Simulation summary

r2SCAN+rVV10 predicts that HgBeCl₃ [C2/m, no. 12] has a volumetric mass density of 4.38 g cm⁻³, an energy relative to the most stable decomposition products of 34 meV/atom and a cohesive energy (E_coh) of 3.00 eV per atom.

r2SCAN+rVV10 predicts that Y₃Al [Pm-3m, no. 221] has a volumetric mass density of 4.48 g cm⁻³, an energy relative to the most stable decomposition products of 60 meV/atom, a cohesive energy (E_coh) of 4.39 eV per atom and a DOS(EF) of 0.80 per eV per atom.

DFT (r2SCAN) gives BaIn₂Ga₂ [I4/mmm, no. 139] a volumetric mass density of 6.47 g cm⁻³, an energy relative to the most stable decomposition products of 1 meV/atom, a cohesive energy (E_coh) of 3.01 eV per atom and a DOS(EF) of 0.17 per eV per atom.

DFT (r2SCAN) predicts that LiZnSi [F-43m, no. 216] has a volumetric mass density of 3.39 g cm⁻³, an energy relative to the most stable decomposition products of 179 meV/atom, a cohesive energy (E_coh) of 2.61 eV per atom and a DOS(EF) of 0.37 per eV per atom.

Experimentally, (Na2O)0.25(B2O3)0.75 (alloy, amorphous) has a density of 2.266 g/cm³ (annealed glass, batch composition, Archimedes in kerosene). r2SCAN+rVV10 gives NaB3O5 [C2] a volumetric mass density of 2.47 g cm⁻³ and a cohesive energy (E_coh) of 6.32 eV per atom.

DFT (r2SCAN) predicts that SrAu₄Tl [F-43m, no. 216] has a volumetric mass density of 13.63 g cm⁻³, an energy relative to the most stable decomposition products of 41 meV/atom and a DOS(EF) of 0.71 per eV per atom.

r2SCAN+rVV10 gives TaO₂F [P4/mmm, no. 123] a volumetric mass density of 6.41 g cm⁻³, an energy relative to the most stable decomposition products of 146 meV/atom and a cohesive energy (E_coh) of 6.86 eV per atom.

In the lab, AlICl6 (monoclinic) shows a density of 2.64 g/cm³ (single crystal, X-ray density, single-crystal X-ray diffraction). r2SCAN+D4 gives AlICl₆ [P2₁, no. 4] a volumetric mass density of 2.56 g cm⁻³ and an energy relative to the most stable decomposition products of 10 meV/atom.

r2SCAN+rVV10 gives BaBeAlI7 [P21] a volumetric mass density of 4.07 g cm⁻³, an energy relative to the most stable decomposition products of 66 meV/atom and a cohesive energy (E_coh) of 3.07 eV per atom.

In the lab, PtGeSe (Pca21) shows a density of 10.57 g/cm³ (X-ray density). DFT (r2SCAN) gives PtGeSe [Pca2₁, no. 29] a volumetric mass density of 10.33 g cm⁻³ and an energy relative to the most stable decomposition products of -187 meV/atom.

r2SCAN+D4 predicts that ScTeI [P21/m] has a volumetric mass density of 4.89 g cm⁻³ and an energy relative to the most stable decomposition products of 23 meV/atom.

In the lab, RhSbSe (P213) shows a density of 8.56 g/cm³ (pyrite type, 298 K, ordered, X-ray density). r2SCAN+rVV10 gives RhSbSe [P2₁3, no. 198] a volumetric mass density of 8.46 g cm⁻³, an energy relative to the most stable decomposition products of -133 meV/atom and a cohesive energy (E_coh) of 4.42 eV per atom.